Computed values

monoclinic Li<sub>2</sub>UGeSe<sub>4</sub> (No. 10) was studied in r2SCAN, where its ΔH<sub>f</sub> equals -1.17 eV per atom.

Within r2SCAN, tetragonal FePt<sub>6</sub>Sn (No. 123) is found to have a Fe 3d orbital occupancy per atom of 6.3, a normalized first moment of the occupied Fe 3d projected density of states about E<sub>F</sub> of -4.41 eV, a Pt 5d orbital occupancy per atom of 9.0, a normalized first moment of the occupied Pt 5d projected density of states about E<sub>F</sub> of -3.52 eV, a Sn 5s orbital occupancy per atom of 1.4 and a normalized first moment of the occupied Sn 5s projected density of states about E<sub>F</sub> of -8.15 eV.

Within r²SCAN+rVV10, monoclinic In<sub>2</sub>ClF (No. 11) is found to have an E<sub>hull</sub> of 41 meV/atom, a crystal binding energy relative to isolated atoms of 3.28 eV per atom and a ρ of 4.99 g cm⁻³.

Within r²SCAN shifted to the HSE06 gap, NaCaAs (Pnma) is found to have a refractive index n along [100] at λ = 589 nm of 3.37, a refractive index n along [010] at λ = 589 nm of 3.46 and a real part of the refractive index for E ∥ c at 589 nm of 3.52.